{"compound": "monoclinic Fe4La3CaO12", "space_group": "No. 6", "method": "r²SCAN+U", "formation enthalpy [eV/atom]": -2.7}
{"compound": "tetragonal RuFeSrGe2", "space_group": "No. 119", "method": "DFT (r2SCAN)", "formation enthalpy [eV/atom]": -0.4}